Simulation summary

## Y2NiPdO6 in P21/c
r²SCAN+U results
Y 4d electron count per atom (filled states): 1.2
yttrium 4d band centre (filled states only, valence band top at zero): -3.29 eV
Ni 3d electron count per atom (filled states): 8.2
nickel 3d band centre (filled states only, valence band top at zero): -2.89 eV
Pd 4d electron count per atom (filled states): 7.9
palladium 4d band centre (filled states only, valence band top at zero): -3.81 eV

## rhombohedral Rb2KCrI6 in R-3, No. 148
r²SCAN+U+rVV10 results
I 5p electron count per atom (filled states): 5.5
iodine 5p band centre (filled states only, valence band top at zero): -1.24 eV

## FeAs2O7 in C2
r²SCAN+U results
O 2p electron count per atom (filled states): 4.9
normalized first moment of the occupied O 2p projected density of states about EF: -2.75 eV

## orthorhombic ErCo(CN)6·4H2O in Cmcm, No. 63
r²SCAN+rVV10 results
Er 5d electron count per atom (filled states): 1.3
erbium 5d band centre (filled states only, valence band top at zero): -3.37 eV
Co 3d electron count per atom (filled states): 7.6
cobalt 3d band centre (filled states only, valence band top at zero): -1.73 eV
C 2p electron count per atom (filled states): 2.5
carbon 2p band centre (filled states only, valence band top at zero): -2.85 eV

## trigonal Rb2Pb2BiSb in P3m1, No. 156
r²SCAN+rVV10 results
Sb 5p electron count per atom (filled states): 3.7
antimony 5p band centre (filled states only, valence band top at zero): -2.01 eV

## hexagonal Ag5Co3F12 in P-62m, No. 189
r²SCAN+U results
Ag 4d electron count per atom (filled states): 9.9
normalized first moment of the occupied Ag 4d projected density of states about EF: -0.97 eV
Co 3d electron count per atom (filled states): 7.0
normalized first moment of the occupied Co 3d projected density of states about EF: -3.20 eV
F 2p electron count per atom (filled states): 5.7
normalized first moment of the occupied F 2p projected density of states about EF: -4.11 eV

## orthorhombic C4H9Br2NO2 in P212121, No. 19
r²SCAN+rVV10 results
N 2p electron count per atom (filled states): 3.9
nitrogen 2p band centre (filled states only, valence band top at zero): -7.42 eV
Br 4p electron count per atom (filled states): 5.4
bromine 4p band centre (filled states only, valence band top at zero): -0.72 eV

## ScCo3Si7 in R-3c
r2SCAN meta-GGA results
Sc 3d electron count per atom (filled states): 2.0
normalized first moment of the occupied Sc 3d projected density of states about EF: -3.30 eV
Co 3d electron count per atom (filled states): 8.1
normalized first moment of the occupied Co 3d projected density of states about EF: -2.83 eV
Si 3p electron count per atom (filled states): 2.8
normalized first moment of the occupied Si 3p projected density of states about EF: -5.38 eV

## monoclinic Sr2Pd6InSi in C2/m, No. 12
r2SCAN meta-GGA results
Pd 4d electron count per atom (filled states): 9.5
normalized first moment of the occupied Pd 4d projected density of states about EF: -2.89 eV
In 5s electron count per atom (filled states): 1.3
normalized first moment of the occupied In 5s projected density of states about EF: -6.05 eV
In 5p electron count per atom (filled states): 2.3
normalized first moment of the occupied In 5p projected density of states about EF: -2.45 eV

## monoclinic CsLaCuO3 in C2/m, No. 12
r²SCAN+U results
Cs 5p electron count per atom (filled states): 5.9
cesium 5p band centre (filled states only, valence band top at zero): -8.25 eV
La 5d electron count per atom (filled states): 1.2
lanthanum 5d band centre (filled states only, valence band top at zero): -2.62 eV
La 4f electron count per atom (filled states): 0.2
lanthanum 4f band centre (filled states only, valence band top at zero): -1.60 eV

## K3Pr(PO4)2 in P21/m
r2SCAN meta-GGA results
K 3p electron count per atom (filled states): 6.0
potassium 3p band centre (filled states only, valence band top at zero): -11.50 eV
Pr 5d electron count per atom (filled states): 1.2
praseodymium 5d band centre (filled states only, valence band top at zero): -3.35 eV
P 3p electron count per atom (filled states): 1.1
phosphorus 3p band centre (filled states only, valence band top at zero): -4.75 eV

## hexagonal Zr3Rh2IrGa3 in P-62m, No. 189
r2SCAN meta-GGA results
Zr 4d electron count per atom (filled states): 2.9
normalized first moment of the occupied Zr 4d projected density of states about EF: -2.54 eV
Rh 4d electron count per atom (filled states): 8.3
normalized first moment of the occupied Rh 4d projected density of states about EF: -3.01 eV
Ir 5d electron count per atom (filled states): 8.0
normalized first moment of the occupied Ir 5d projected density of states about EF: -3.00 eV

## V6CoSi in Pm-3
r2SCAN meta-GGA results
V 3d electron count per atom (filled states): 4.0
normalized first moment of the occupied V 3d projected density of states about EF: -1.85 eV
Co 3d electron count per atom (filled states): 7.8
normalized first moment of the occupied Co 3d projected density of states about EF: -2.45 eV
Si 3p electron count per atom (filled states): 3.2
normalized first moment of the occupied Si 3p projected density of states about EF: -3.95 eV

## orthorhombic KTl2VO4 in Pmn21, No. 31
r²SCAN+rVV10 results
V 3d electron count per atom (filled states): 3.0
vanadium 3d band centre (filled states only, valence band top at zero): -3.64 eV
O 2p electron count per atom (filled states): 4.9
oxygen 2p band centre (filled states only, valence band top at zero): -2.71 eV

## rhombohedral RbNaB2Br8 in R-3, No. 148
r²SCAN+rVV10 results
Rb 4p electron count per atom (filled states): 6.0
rubidium 4p band centre (filled states only, valence band top at zero): -9.12 eV
B 2p electron count per atom (filled states): 2.2
Br 4p electron count per atom (filled states): 5.3
bromine 4p band centre (filled states only, valence band top at zero): -1.57 eV

## C8H14Br2N2O2 in P21/c
r²SCAN+rVV10 results
N 2p electron count per atom (filled states): 3.7
nitrogen 2p band centre (filled states only, valence band top at zero): -4.74 eV
Br 4p electron count per atom (filled states): 5.1
bromine 4p band centre (filled states only, valence band top at zero): -1.41 eV

## monoclinic K2Mg2PoO6 in C2/m, No. 12
r2SCAN meta-GGA results
K 3p electron count per atom (filled states): 6.0
potassium 3p band centre (filled states only, valence band top at zero): -11.80 eV
Po 6p electron count per atom (filled states): 1.3
polonium 6p band centre (filled states only, valence band top at zero): -4.05 eV
O 2p electron count per atom (filled states): 5.2
oxygen 2p band centre (filled states only, valence band top at zero): -1.49 eV

## Ce3CrN6 in Cmc21
r2SCAN meta-GGA results
Ce 5d electron count per atom (filled states): 1.7
cerium 5d band centre (filled states only, valence band top at zero): -2.53 eV
Ce 4f electron count per atom (filled states): 1.0
cerium 4f band centre (filled states only, valence band top at zero): -0.96 eV
Cr 3d electron count per atom (filled states): 4.1
chromium 3d band centre (filled states only, valence band top at zero): -3.37 eV

## ScZn2Ge in P4/mmm
r2SCAN meta-GGA results
Sc 3d electron count per atom (filled states): 2.3
normalized first moment of the occupied Sc 3d projected density of states about EF: -2.19 eV
Zn 3d electron count per atom (filled states): 10
normalized first moment of the occupied Zn 3d projected density of states about EF: -7.68 eV
Ge 4s electron count per atom (filled states): 1.6
normalized first moment of the occupied Ge 4s projected density of states about EF: -8.93 eV

## NaBiMoO4(SO4) in I-4
r2SCAN meta-GGA results
Bi 6s electron count per atom (filled states): 1.8
bismuth 6s band centre (filled states only, valence band top at zero): -7.88 eV
Bi 6p electron count per atom (filled states): 1.1
bismuth 6p band centre (filled states only, valence band top at zero): -4.32 eV
Mo 4d electron count per atom (filled states): 3.4
molybdenum 4d band centre (filled states only, valence band top at zero): -3.85 eV

## monoclinic BaLa2BeO5 in P21/c, No. 14
r2SCAN meta-GGA results
O 2p electron count per atom (filled states): 4.9
oxygen 2p band centre (filled states only, valence band top at zero): -1.55 eV

## monoclinic Ba2SrGe12O27 in C2, No. 5
r2SCAN meta-GGA results
O 2p electron count per atom (filled states): 5.0
oxygen 2p band centre (filled states only, valence band top at zero): -2.18 eV

## K5AgI4 in I4/mmm
r²SCAN+rVV10 results
K 3p electron count per atom (filled states): 6.0
potassium 3p band centre (filled states only, valence band top at zero): -14.10 eV
Ag 4d electron count per atom (filled states): 10
silver 4d band centre (filled states only, valence band top at zero): -2.93 eV
I 5p electron count per atom (filled states): 5.7
iodine 5p band centre (filled states only, valence band top at zero): -2.45 eV

## monoclinic Sn3GeS6 in P21/m, No. 11
r²SCAN+rVV10 results
S 3p electron count per atom (filled states): 4.5
sulfur 3p band centre (filled states only, valence band top at zero): -3.13 eV